{"compound": "AlN", "system": "nearest-neighbor Ge_{Al}–S_{N} pair, charge -1, spin 1/2, about Cs symmetry, nucleus: Al with 4 N at 1.89 to 1.92 Å and 1 Ge at 2.58 Å, 2.58 Å from the atom with the most spin, mean of 2 alike", "method": "PBEsol on HSE06 geometries", "²⁷Al C_Q [MHz]": 1.79, "site spin magnetisation (Voronoi-cell integration) [electrons]": 0.058}